Simulation summary

With WC, we obtain for CuBiO2 (P21/m) (-2.25% biaxial strain in the (001) plane, other dimensions held) a computed lowest direct band-gap energy E_dir of 1.118 eV. With hybrid DFT (HSE06), we obtain for Sr2PtNiO6 (R-3) (-0.5% biaxial strain in the (11-20) plane) a computed lowest direct band-gap energy E_dir of 0.899 eV. Calculations on Cd2InSbO6 (R3) (+2.25% uniaxial strain along [0001]) with PBEsol+D3(BJ) yield a computed lowest direct band-gap energy E_dir of 0.655 eV. With evGW@r2SCAN, we obtain for CaS2C2O6F6 (R-3) (+2.4% biaxial strain in the (0001) plane, other dimensions held) a computed lowest direct band-gap energy E_dir of 11.35 eV. With hybrid DFT (HSE06), we obtain for In4B3N6P (R3m) a computed lowest direct band-gap energy E_dir of 0.410 eV. With M08-SO, we obtain for CH4N2Se (P4/nmm) (at 1 GPa) a computed lowest direct band-gap energy E_dir of 6.943 eV. Calculations on corundum-type Mg4Ta2O9 (P-3c1) (+1% biaxial strain in the (11-20) plane) with HSEsol yield a computed lowest direct band-gap energy E_dir of 5.843 eV. Calculations on CdAuF5 (P-1) with DFT-PBEsol yield a computed lowest direct band-gap energy E_dir of 2.385 eV. With RS-DDH, we obtain for Cs4Ca2Cl4IBr3 (Amm2) (+1% uniaxial strain along [010], other dimensions held) (remark: doubtful: differences from other cells or methods may come from unequal k-meshes, smearings or other settings) a computed lowest direct band-gap energy E_dir of 6.859 eV. Calculations on C2H3AuClN (P21/m) with M08-SO yield a computed lowest direct band-gap energy E_dir of 7.131 eV. Calculations on CsNa2NbO4 (I-42m) with DD-RSH-CAM yield a computed lowest direct band-gap energy E_dir of 7.468 eV. With hybrid DFT (HSE06), we obtain for Hf4ZrS10 (P-3m1) a computed lowest direct band-gap energy E_dir of 2.437 eV.